1. 3R-silver indium oxide, -2% biaxial strain parallel to (11-20): GAM effective mass of electrons 0.27 m0
2. ZrFePd2 (I4/mmm): HSEsol (remark: without LO-TO splitting) ω_max(Γ) 237 1/cm